formula & space group & system & method & average distance between the defect Si atom and 4 neighboring O atoms [Å] \\
\hline
hexagonal La$_2$O$_3$ & P-3m1 & vacancy-silicon pair (Va$_{\mathrm{La}}$–Si$_{\mathrm{La}}$), charge -2, C1 but nearly Cs symmetry & PBEsol at r2SCAN's lattice & 1.668 \\